First-principles data

formula & symmetry & system & method & E_vac − EF [eV] \\
\hline
(100) V6Mo surface & C2/m & 4.4 Å slab & DFT (LDA) & 4.11 \\